- Pt2Ni2GeSi3 in Pm, monoclinic, neutral platinum vacancy (V_Pt) (site 2 of 2), 32 atoms/cell: DFT (PBEsol) electronic density of states near the Fermi level (within about 0.4 eV) 0.282 states/eV per atom